First-principles data

[PET-OMat-S (machine-learned potential)] Bi2YInO6 (No. 7), ε_biax = +1.2% in the (001) plane: volume = 15.3 Å³/atom